Formula, Symmetry, Case, Functional, Remark, Result
As2Mo2P, Imm2, "ordered, space group Imm2, 30% unlike pairs", DFT-r2SCAN, -, formation enthalpy -0.3 eV atom⁻¹
V-Ru-Fe compound VRuFe2, P4/mmm, -, vdW-DF-cx, -, magnetic moment per atom 0.6 Bohr magnetons per atom
As2Ga4NP, P-4m2, -, HSE12s, -, calculated direct band gap 0.830 eV
Ag2BaMgO8Ta2, P-3, -, DFT-r2SCAN, -, formation enthalpy -2.5 eV atom⁻¹
Cr-Ir-Pd compound CrIrPd6, P4/mmm, -, DFT-r2SCAN, doubtful; without LO-TO splitting, maximum zone-center phonon frequency (no LO-TO splitting) 216 cm^-1
NbTi2SnS8, P3m1, -, DFT (LDA), -, calculated bandgap energy 0.0 eV
lanthanum nickel nitride LaNi2N4, I41/a, -, vdW-DF, -, density of states N(E) averaged over approximately EF ± 0.4 eV 0.995 states/eV per atom
Nb3CrC2N2, P3m1, no spin, DFT-r2SCAN, doubtful: it includes the strain energy of another functional's geometry, energy referenced to the state obtained from a ferromagnetic (FM) initial guess 407.0 meV per Cr atom